Computed values

CdAg (P4/mmm) was studied in r2SCAN (remark: doubtful: the cell and its end members may not have kept one structure), where its ΔH_mix from the Fm-3m end members Cd and Ag equals -76.23 meV per atom.

Within PW91, ferroelectric LiNbO3 (R3c) is found to have a c44 of 31.33 GPa, a ν_VRH of 0.319, an aggregate compressional wave velocity V_P of 5.927 km/s, a transverse sound velocity v_t of the polycrystalline aggregate of 3.056 km/s and a Debye temperature derived from elastic moduli of 458.9 K. As measured, LiNbO3 (R3c) has a C44 of 60 GPa (single crystal), a Poisson's ratio of 0.25, a longitudinal speed of sound of 7.4 km/s, a transverse speed of sound of 3.57 km/s and a Debye temperature of 560 K (calorimetric, approximate; same value from elastic constants).

The (11-20) surface of Cd2SeTe (P3m1) (6.8 Å film) was studied in PBE, where its calculated smallest direct gap equals 1.666 eV.

Within PBEsol, the (100) surface of Ti2GeSi3 (C2) (6.3 Å film) is found to have a density of states within about 0.2 eV of the Fermi energy of 0.655 states/eV per atom.